First-principles data

| Formula | Space group | System | Theory | On-site force constant of Br (softest direction) [eV/Å²] | On-site force constant of Br (intermediate direction) [eV/Å²] | On-site force constant of Br (stiffest direction) [eV/Å²] |
|---|---|---|---|---|---|---|
| rhombohedral IGZO | R3m, no. 160 | Br dopant on an O site (Br_O), ordered model, (1 Ga + 3 Zn)-coordinated O site, charge +1 | r2SCAN | 8.8 | 9.4 | 9.4 |